{"compound": "K5AuO2I2", "space_group": "Pbam, orthorhombic", "method": "DD-r²SCANH with spin-orbit coupling", "smallest vertical gap relative to the band gap Eg, both from DD-r2SCANH [eV]": 0.04}
{"compound": "lithium antimonate", "space_group": "Pnna, orthorhombic", "method": "DD-r²SCANH with spin-orbit coupling", "smallest vertical gap relative to the band gap Eg, both from DD-r2SCANH [eV]": 0.00}